Computed values

DFT (r2SCAN) gives an O atom (bonded to 2 Ga and 1 Zn at 1.87 to 1.96 Å) in non-crystalline In–Ga–Zn oxide with [In]:[Ga]:[Zn] = 1:4:1 (pristine, quenched model 7) (remark: such values missed their lab check; a learned potential made the glass) a quadrupole coupling C_Q of ¹⁷O of 2.78 MHz and a field-gradient asymmetry η of 0.16.
LAK on r2SCAN geometries predicts that an O atom (bonded to 3 Ga; 2.93 Å from the defect) at an O vacancy (charge 0; the missing O was bonded to 3 Ga; nearest metals Ga at 1.5 Å, Ga at 2.0 Å, Ga at 2.1 Å, In at 3.5 Å and Ga at 3.7 Å) in amorphous In-Ga-O with In:Ga = 1:5 (remark: such values missed their lab check; a learned potential made the glass) has a quadrupole coupling C_Q of ¹⁷O of 4.29 MHz.
HSE06 on r2SCAN geometries predicts that an O atom (bonded to 4 Zn; 3.72 Å from the defect) at an O vacancy (charge +2; the missing O was bonded to 3 Ga; nearest metals Ga at 1.8 Å, Ga at 1.8 Å, Ga at 2.3 Å, Zn at 3.3 Å and Zn at 3.4 Å) in amorphous Ga-Zn-O with Ga:Zn = 1:1 (remark: such values missed their lab check; a learned potential made the glass; includes a lasting rearrangement of the glass) has a quadrupole coupling C_Q of ¹⁷O of 2.96 MHz.
DFT (r2SCAN) predicts that an O atom (bonded to 4 In at 2.13 to 2.28 Å) (the higher in coupling of 2 such) in non-crystalline In2O3 (pristine, quenched model 7) (remark: such values missed their lab check; a learned potential made the glass) has a quadrupole coupling C_Q of ¹⁷O of 1.34 MHz and a field-gradient asymmetry η of 0.57.
LAK on r2SCAN geometries predicts that an O atom (bonded to 1 In and 3 Zn; 2.97 Å from the defect) at an O vacancy with one H 4.0 Å away (charge -1; as H on metal; the missing O was bonded to 4 Zn; the metals nearest to the vacant site are In at 1.9 Å, Zn at 2.0 Å, Zn at 2.0 Å, Zn at 2.0 Å and In at 3.2 Å) in amorphous In-Zn-O with In:Zn = 1:5 (remark: such values missed their lab check; a learned potential made the glass; it may ionize in a larger cell; metals trap two of the electrons, and in HSE06 such forms are almost never as stable as charge +1) has a quadrupole coupling C_Q of ¹⁷O of -2.94 MHz.
LAK on r2SCAN geometries gives an O atom (bonded to 1 In and 2 Ga; 3.90 Å from the defect) at an O vacancy (charge +2; the missing O was bonded to 3 In and 1 Ga; nearest metals In at 2.3 Å, Ga at 2.4 Å, In at 2.5 Å, In at 3.2 Å and Ga at 3.5 Å) in amorphous In-Ga oxide (In:Ga = 2:1) (remark: such values missed their lab check; a learned potential made the glass) a quadrupole coupling C_Q of ¹⁷O of 5.67 MHz.
DFT (r2SCAN) gives an O atom (bonded to 1 In, 1 Ga and 1 Zn; 2.76 Å from the defect) at an O vacancy holding one H (charge +1; as H on metal; the missing O was bonded to 1 In, 1 Ga and 2 Zn; nearest metals Zn at 1.9 Å, Zn at 2.0 Å, Ga at 2.4 Å, In at 2.4 Å and Zn at 2.9 Å) in amorphous In-Ga-Zn oxide (In:Ga:Zn = 1:3:6) (remark: such values missed their lab check; a learned potential made the glass) a quadrupole coupling C_Q of ¹⁷O of 5.61 MHz and a field-gradient asymmetry η of 0.28.
DFT (r2SCAN) predicts that an O atom (bonded to 3 In and 1 Zn; 2.97 Å from the defect) at interstitial H (charge -1; as a hydroxyl; nearest metals Zn at 2.4 Å, Zn at 2.6 Å, In at 2.7 Å, In at 2.8 Å and In at 2.8 Å) in amorphous In-Zn-O with In:Zn = 2:1 (remark: such values missed their lab check; a learned potential made the glass; it may ionize in a larger cell; metals trap two of the electrons, and in HSE06 such forms are almost never as stable as charge +1) has a quadrupole coupling C_Q of ¹⁷O of 2.65 MHz and a field-gradient asymmetry η of 0.65.
LAK on r2SCAN geometries gives an O atom (bonded to 4 Zn; 3.11 Å from the defect) at interstitial H (charge -1; as a hydroxyl; nearest metals Zn at 2.5 Å, Zn at 2.6 Å, Zn at 2.7 Å, Zn at 2.7 Å and In at 2.9 Å) in amorphous In-Zn oxide (In:Zn = 1:3) (remark: such values missed their lab check; a learned potential made the glass; it may ionize in a larger cell; metals trap two of the electrons, and in HSE06 such forms are almost never as stable as charge +1; includes a lasting rearrangement of the glass; the sign means little, as η is near 1) a quadrupole coupling C_Q of ¹⁷O of 2.37 MHz.
LAK on r2SCAN geometries predicts that an O atom (bonded to 3 In and 1 Ga; 2.86 Å from the defect) at an O vacancy holding two H (charge 0; as one H on metal and a hydroxyl; the missing O was bonded to 2 In and 1 Ga; nearest metals Ga at 1.9 Å, In at 2.3 Å, In at 2.5 Å, Zn at 3.2 Å and Zn at 3.8 Å) in non-crystalline In–Ga–Zn oxide with [In]:[Ga]:[Zn] = 5:1:6 (remark: such values missed their lab check; a learned potential made the glass; it may ionize in a larger cell) has a quadrupole coupling C_Q of ¹⁷O of -3.38 MHz.
DFT (r2SCAN) predicts that an O atom (bonded to 3 In; 2.70 Å from the defect) at an O vacancy with one H 3.7 Å away (charge -1; as H on metal; the missing O was bonded to 1 In and 2 Ga; the metals nearest to the vacant site are In at 1.5 Å, In at 2.0 Å, In at 2.4 Å, In at 3.3 Å and Ga at 3.3 Å) in amorphous In-Ga-O with In:Ga = 1:1 (remark: such values missed their lab check; a learned potential made the glass; it may ionize in a larger cell; metals trap two of the electrons, and in HSE06 such forms are almost never as stable as charge +1) has a quadrupole coupling C_Q of ¹⁷O of 4.85 MHz and a field-gradient asymmetry η of 0.12.
HSE06 on r2SCAN geometries gives an O atom (bonded to 1 Ga and 3 Zn at 1.89 to 2.18 Å) in amorphous In-Ga-Zn oxide (In:Ga:Zn = 2:1:3) (defect-free, quenched sample 5) (remark: such values missed their lab check; a learned potential made the glass; the sign means little, as η is near 1) a quadrupole coupling C_Q of ¹⁷O of -1.16 MHz.
LAK on r2SCAN geometries gives an O atom (bonded to 1 Ga and 3 Zn; 3.07 Å from the defect) at an O vacancy (charge +2; the missing O was bonded to 1 In and 3 Zn; nearest metals Zn at 1.9 Å, Zn at 2.4 Å, Zn at 2.4 Å, In at 2.6 Å and Zn at 3.1 Å) in non-crystalline In–Ga–Zn oxide with [In]:[Ga]:[Zn] = 2:1:2 (remark: such values missed their lab check; a learned potential made the glass; the sign means little, as η is near 1) a quadrupole coupling C_Q of ¹⁷O of 2.57 MHz.
HSE06 on r2SCAN geometries predicts that an O atom (bonded to 3 Ga at 1.86 to 1.90 Å) (the 2nd highest in coupling of 3 such) in amorphous Ga-Zn-O with Ga:Zn = 5:1 (pristine, quenched model 7) (remark: such values missed their lab check; a learned potential made the glass) has a quadrupole coupling C_Q of ¹⁷O of 5.80 MHz.
LAK on r2SCAN geometries gives an O atom (bonded to 4 In; 2.60 Å from the defect) at interstitial H (charge +1; as a hydroxyl; nearest metals In at 2.5 Å, In at 2.5 Å, Ga at 2.5 Å, Ga at 2.5 Å and In at 2.9 Å) in non-crystalline In–Ga–Zn oxide with [In]:[Ga]:[Zn] = 2:1:1 (remark: such values missed their lab check; a learned potential made the glass) a quadrupole coupling C_Q of ¹⁷O of 3.08 MHz.
DFT (r2SCAN) gives an O atom (bonded to 2 In and 1 Ga; 3.11 Å from the defect) at an O vacancy (charge +2; the missing O was bonded to 2 In, 1 Ga and 1 Zn; nearest metals Zn at 2.2 Å, Ga at 2.3 Å, In at 2.5 Å, In at 2.5 Å and Ga at 3.2 Å) in non-crystalline In–Ga–Zn oxide with [In]:[Ga]:[Zn] = 4:1:1 (remark: such values missed their lab check; a learned potential made the glass; includes a lasting rearrangement of the glass) a quadrupole coupling C_Q of ¹⁷O of 5.45 MHz and a field-gradient asymmetry η of 0.33.